Calculated properties

gaseous SnBr3I, name: tribromoiodotin by binary-encounter-Bethe (BEB) theory on G0W0 levels//ωB97X-D3(BJ) (remark: this method missed its lab check) → peak total electron-impact ionization cross section 21.5 Å²
gaseous HfCl3(hmds), name: (bis(trimethylsilyl)amido)trichlorohafnium by binary-encounter-Bethe (BEB) theory on G0W0 levels//ωB97X-D3(BJ) (remark: not checked against measurements) → peak total electron-impact ionization cross section 41.9 Å², electron energy at the peak of the ionization cross section 70 eV
gaseous FeCpEt(CO)2, name: dicarbonyl(cyclopentadienyl)(ethyl)iron by binary-encounter-Bethe (BEB) theory on G0W0 levels//ωB97X-D3(BJ) (remark: not checked against measurements) → peak total electron-impact ionization cross section 27.9 Å², electron energy at the peak of the ionization cross section 84 eV
gaseous Y(NCO)3, name: tris(isocyanato)yttrium by binary-encounter-Bethe (BEB) theory on G0W0 levels//ωB97X-D3(BJ) (remark: not checked against measurements) → peak total electron-impact ionization cross section 18.0 Å², electron energy at the peak of the ionization cross section 89 eV
gaseous Si(OMe)2(OtBu), name: (tert-butoxo)dimethoxosilicon by binary-encounter-Bethe (BEB) theory on Hartree-Fock orbitals with an ωB97M-V threshold (remark: this method missed its lab check) → peak total electron-impact ionization cross section 22.7 Å²
gaseous PbF2, name: lead difluoride by binary-encounter-Bethe (BEB) theory on Hartree-Fock orbitals with an ωB97M-V threshold (remark: this method missed its lab check; too low, as an outer core shell is left out) → peak total electron-impact ionization cross section 5.27 Å²
gaseous Co(NH2)(cod), name: amido(1,5-cyclooctadiene)cobalt by binary-encounter-Bethe (BEB) theory on G0W0 levels//ωB97X-D3(BJ) (remark: not checked against measurements) → peak total electron-impact ionization cross section 28.9 Å², electron energy at the peak of the ionization cross section 78 eV
gaseous Ti(NEtMe)2, name: bis(ethylmethylamido)titanium by binary-encounter-Bethe (BEB) theory on G0W0 levels//ωB97X-D3(BJ) (remark: not checked against measurements) → peak total electron-impact ionization cross section 28.9 Å², electron energy at the peak of the ionization cross section 72 eV
gaseous CrO2(OH), name: hydroxodioxochromium by binary-encounter-Bethe (BEB) theory on G0W0 levels//ωB97X-D3(BJ) (remark: not checked against measurements) → peak total electron-impact ionization cross section 8.36 Å², electron energy at the peak of the ionization cross section 100 eV
gaseous BH2F, name: fluoroborane by binary-encounter-Bethe (BEB) theory on G0W0 levels//ωB97X-D3(BJ) (remark: this method missed its lab check) → peak total electron-impact ionization cross section 3.55 Å²
gaseous Sn(NMe2), name: (dimethylamido)tin by binary-encounter-Bethe (BEB) theory on G0W0 levels//ωB97X-D3(BJ) (remark: this method missed its lab check) → peak total electron-impact ionization cross section 13.7 Å²
gaseous GaHI, name: hydridoiodogallium by binary-encounter-Bethe (BEB) theory on G0W0 levels//ωB97X-D3(BJ) (remark: this method missed its lab check) → peak total electron-impact ionization cross section 9.64 Å²
gaseous SiClBr2I, name: dibromochloroiodosilane by binary-encounter-Bethe (BEB) theory on Hartree-Fock orbitals with an ωB97M-V threshold (remark: this method missed its lab check) → peak total electron-impact ionization cross section 18.1 Å²
gaseous SiH(NiPr2), name: (diisopropylamido)hydridosilicon by binary-encounter-Bethe (BEB) theory on Hartree-Fock orbitals with an ωB97M-V threshold (remark: this method missed its lab check) → peak total electron-impact ionization cross section 21.5 Å²
gaseous Zr(OMe)2, name: dimethoxozirconium by binary-encounter-Bethe (BEB) theory on G0W0 levels//ωB97X-D3(BJ) (remark: not checked against measurements; a ground state's spin is unsure; spin-contaminated) → peak total electron-impact ionization cross section 16.0 Å², electron energy at the peak of the ionization cross section 70 eV
gaseous ZnEt(OtBu), name: (tert-butoxo)(ethyl)zinc by binary-encounter-Bethe (BEB) theory on Hartree-Fock orbitals with an ωB97M-V threshold (remark: this method missed its lab check) → peak total electron-impact ionization cross section 20.2 Å²
gaseous AsH(CF3), name: hydrido(trifluoromethyl)arsenic by binary-encounter-Bethe (BEB) theory on Hartree-Fock orbitals with an ωB97M-V threshold (remark: this method missed its lab check) → peak total electron-impact ionization cross section 7.75 Å²
gaseous Se(NCO)2, name: bis(isocyanato)selenium by binary-encounter-Bethe (BEB) theory on G0W0 levels//ωB97X-D3(BJ) (remark: this method missed its lab check) → peak total electron-impact ionization cross section 12.8 Å²
gaseous Te(NCO)2, name: bis(isocyanato)tellurium by binary-encounter-Bethe (BEB) theory on Hartree-Fock orbitals with an ωB97M-V threshold (remark: this method missed its lab check) → peak total electron-impact ionization cross section 12.0 Å²
gaseous WCl5(SMe2), name: pentachloro(dimethyl sulfide)tungsten by binary-encounter-Bethe (BEB) theory on G0W0 levels//ωB97X-D3(BJ) (remark: not checked against measurements) → peak total electron-impact ionization cross section 33.0 Å², electron energy at the peak of the ionization cross section 68 eV
gaseous GaCpCl2, name: dichloro(cyclopentadienyl)gallium by binary-encounter-Bethe (BEB) theory on Hartree-Fock orbitals with an ωB97M-V threshold (remark: this method missed its lab check) → peak total electron-impact ionization cross section 18.9 Å²
gaseous AsH2(NHtBu), name: (tert-butylamino)arsine by binary-encounter-Bethe (BEB) theory on G0W0 levels//ωB97X-D3(BJ) (remark: this method missed its lab check) → peak total electron-impact ionization cross section 19.2 Å²
gaseous SeH(SiH3), name: hydrido(silyl)selenium by binary-encounter-Bethe (BEB) theory on Hartree-Fock orbitals with an ωB97M-V threshold (remark: this method missed its lab check) → peak total electron-impact ionization cross section 9.02 Å²
gaseous SbH, name: antimony monohydride by binary-encounter-Bethe (BEB) theory on G0W0 levels//ωB97X-D3(BJ) (remark: this method missed its lab check) → peak total electron-impact ionization cross section 5.84 Å²